DFT results

| crystal | symmetry | case | theory | remark | result |
|---|---|---|---|---|---|
| cubic antiperovskite Ca₃BiN | - | (110) slab | band alignment in G0W0 (on r²SCAN's bands) | about 1.0 eV more on a face of like energy | IP (G0W0) 2.51 eV; EA (G0W0) 1.11 eV; G0W0 hole injection barrier from InP at the lowest-energy surface -3.48 eV; minimum carrier injection barrier from InP in G0W0 -3.48 eV |
| HgC₄N₂H₁₄Br₄ | No. 14 | (001) slab | band alignment in G0W0 (on r²SCAN's bands) | - | IP (G0W0) 7.65 eV; depth of the G0W0 conduction band minimum below the vacuum level at the most stable surface 4.19 eV |
| BaSrTa₂O₇ | No. 71 | (001) slab | band alignment in G0W0 (on r²SCAN's bands) | - | IP (G0W0) 5.56 eV; depth of the G0W0 conduction band minimum below the vacuum level at the most stable surface 1.32 eV |
| Cs2CuNbSe4 | Fddd | (001) surface | band alignment in G0W0 (on r²SCAN's bands) | - | IP (G0W0) 5.06 eV; EA (G0W0) 2.25 eV |
| chalcopyrite BeSnAs₂ | - | (110) slab | band alignment in G0W0 (on r²SCAN's bands) | - | IP (G0W0) 5.75 eV; depth of the G0W0 conduction band minimum below the vacuum level at the most stable surface 4.34 eV |
| silver hexafluorosilicate (Ag₂SiF₆) | No. 12 | (110) slab | band alignment in G0W0 (on r²SCAN's bands) | - | IP (G0W0) 9.60 eV; depth of the G0W0 conduction band minimum below the vacuum level at the most stable surface 3.44 eV |
| Hg3(BO3)2 | R-3c | (0001) surface | band alignment in G0W0 (on r²SCAN's bands) | - | IP (G0W0) 8.02 eV; depth of the G0W0 conduction band minimum below the vacuum level at the most stable surface 3.42 eV |
| Cs₃Te₂S | No. 12 | (111̄) slab | band alignment in G0W0 (on r²SCAN's bands) | - | IP (G0W0) 4.71 eV; depth of the G0W0 conduction band minimum below the vacuum level at the most stable surface 2.23 eV |
| ZnAlPSe | Pmn21 | (010) surface | band alignment in G0W0 (on r²SCAN's bands) | - | IP (G0W0) 6.58 eV; depth of the G0W0 conduction band minimum below the vacuum level at the most stable surface 3.34 eV |
| chalcopyrite lithium gallium telluride | - | (110) slab | band alignment in G0W0 (on r²SCAN's bands) | about 0.3 eV less on a face of like energy | IP (G0W0) 6.52 eV; depth of the G0W0 conduction band minimum below the vacuum level at the most stable surface 3.57 eV |
| Ga₂TeSe₂ | No. 109 | (110) slab | band alignment in G0W0 (on r²SCAN's bands) | - | IP (G0W0) 6.52 eV; depth of the G0W0 conduction band minimum below the vacuum level at the most stable surface 3.53 eV |
| bismuth diselenide (BiSe₂) | No. 12 | (001) slab | band alignment in G0W0 (on r²SCAN's bands) | - | IP (G0W0) 5.49 eV; depth of the G0W0 conduction band minimum below the vacuum level at the most stable surface 4.36 eV |
| Ba₃Sc₂O₆ | No. 139 | (001) slab | band alignment in G0W0 (on r²SCAN's bands) | - | IP (G0W0) 5.21 eV; depth of the G0W0 conduction band minimum below the vacuum level at the most stable surface 1.38 eV |
| bismuth orthosilicate (Bi₄Si₃O₁₂) | No. 220 | (110) slab | band alignment in G0W0 (on r²SCAN's bands) | - | IP (G0W0) 7.90 eV; depth of the G0W0 conduction band minimum below the vacuum level at the most stable surface 1.74 eV |
| Bi₂GeO₅ | No. 36 | (310) slab | band alignment in G0W0 (on r²SCAN's bands) | - | IP (G0W0) 7.75 eV; depth of the G0W0 conduction band minimum below the vacuum level at the most stable surface 3.61 eV |
| Mg2HgS3 | Fdd2 | (010) surface | band alignment in G0W0 (on r²SCAN's bands) | - | IP (G0W0) 7.56 eV; EA (G0W0) 4.26 eV |
| CdAlSbS | No. 160 | (112̄0) slab | band alignment in G0W0 (on r²SCAN's bands) | - | IP (G0W0) 5.84 eV; depth of the G0W0 conduction band minimum below the vacuum level at the most stable surface 4.54 eV |
| lead polonide (PbPo) | No. 225 | (100) slab | band alignment in G0W0 (on r²SCAN's bands) | - | IP (G0W0) 5.25 eV; EA (G0W0) 4.52 eV; G0W0 hole injection barrier from InP at the lowest-energy surface -0.74 eV; minimum carrier injection barrier from InP in G0W0 -0.74 eV; G₀W₀ CBO vs. InP at the lowest-energy facet 0.02 eV |
| Cd₄BeTe₅ | No. 82 | (132) slab | band alignment in G0W0 (on r²SCAN's bands) | - | IP (G0W0) 6.33 eV; depth of the G0W0 conduction band minimum below the vacuum level at the most stable surface 4.11 eV |
| ordered inverse spinel magnesium indium oxide | No. 91 | (001) slab, atoms: as cut, against: water | band alignment in G0W0 (on r²SCAN's bands) | - | IP (G0W0) 7.10 eV; EA (G0W0) 3.46 eV; G₀W₀ band-edge margin for HER at pH 7 0.56 eV; hole driving force for water oxidation (G0W0, pH 7) 1.85 eV; G0W0 limiting driving force for water splitting at pH 7 0.56 eV |
| MgAl2GeN4 | I-42m | (110) surface | G0W0 from r²SCAN, with the vacuum from r²SCAN | from the mean of two faces 0.8 eV apart | IP (G0W0) 7.37 eV; EA (G0W0) 1.99 eV |
| Pb₂BrClF₂ | No. 99 | (110) slab | band alignment in G0W0 (on r²SCAN's bands) | a learned potential puts a cut that couldn't be used 0.19 J/m² lower | IP (G0W0) 8.10 eV; depth of the G0W0 conduction band minimum below the vacuum level at the most stable surface 3.19 eV |